* a free-standing (100) film of 2 cation layers cut from body-centred tetragonal (P42/mnm) ZnO, indexed on a 5.5 × 5.5 × 3.3 Å cell, bare: r2SCAN+rVV10 (remark: not checked against measurements; the k-mesh can miss a band edge) EA (bulk band edge, mean of both faces) 4.61 eV